First-principles data

Calculations on the Os_Ge defect in rutile germanium oxide [P4_2/mnm] (charge 0, spin 1, about D2h symmetry, nucleus: Ge with 6 O at 1.88 to 1.91 Å, 3.44 Å from the atom with the most spin, mean of 4 alike) with r2SCAN on HSE06 geometries yield a germanium-73 quadrupole coupling constant (QCC) of 14.4 MHz and a net spin within the atom's Voronoi cell of 0.000 electrons.